First-principles data

formula & symmetry & functional & remark & result \\
\hline
ZrMg2GeO6 & #146 & PBEsol & - & lowest ω_opt(Γ) (< 0 if imaginary) 203.4 cm-1; average high-frequency dielectric constant 4.149; static refractive index n(0) averaged over directions 2.037; birefringence (n_e − n_o) -0.013 \\
Au5Mo & #65 & PET-OMat-S (machine-learned potential) & not the ground state & lowest ω_opt(Γ) (< 0 if imaginary) 60.43 cm-1 \\
AgCu8 & P-31m & PET-OMat-S (machine-learned potential) & - & lowest ω_opt(Γ) (< 0 if imaginary) 80.39 cm-1 \\
AlPd2Pt & #123 & PET-OMat-S (machine-learned potential) & - & lowest ω_opt(Γ) (< 0 if imaginary) 103.5 cm-1 \\
Ni4Pd3Mn & #139 & PET-OMat-S (machine-learned potential) & - & lowest ω_opt(Γ) (< 0 if imaginary) 113.9 cm-1 \\
CuMg3O4 & #65 & MACE-MPA-0 (machine-learned potential) & - & lowest ω_opt(Γ) (< 0 if imaginary) 117.2 cm-1 \\
AlNb8 & #139 & PET-OMAD-S (machine-learned potential) & - & lowest ω_opt(Γ) (< 0 if imaginary) 83.07 cm-1 \\
CuCoLa2Si4 & #38 & MACE-MPA-0 (machine-learned potential) & - & lowest ω_opt(Γ) (< 0 if imaginary) 66.82 cm-1 \\
CoFeMn2 & #44 & LDA & - & lowest ω_opt(Γ) (< 0 if imaginary) 134.4 cm-1 \\
RhGaV6 & #200 & MACE-MPA-0 (machine-learned potential) & - & lowest ω_opt(Γ) (< 0 if imaginary) 85.56 cm-1 \\
In3Pd3Ni4 & #10 & MACE-MPA-0 (machine-learned potential) & - & lowest ω_opt(Γ) (< 0 if imaginary) 60.61 cm-1 \\
CSe2 & #136 & optB88-vdW & - & lowest ω_opt(Γ) (< 0 if imaginary) 30.74 cm-1 \\
Sr2Ni3O5 & Immm & MACE-MPA-0 (machine-learned potential) & - & lowest ω_opt(Γ) (< 0 if imaginary) 61.20 cm-1 \\
Au6Si2O7 & C2/m & MACE-MPA-0 (machine-learned potential) & - & lowest ω_opt(Γ) (< 0 if imaginary) -26.60 cm-1 \\
Ru2CoY2 & #71 & MACE-MPA-0 (machine-learned potential) & - & lowest ω_opt(Γ) (< 0 if imaginary) 63.55 cm-1 \\
In5FeY & #123 & PET-OMat-S (machine-learned potential) & not the ground state & lowest ω_opt(Γ) (< 0 if imaginary) 64.18 cm-1 \\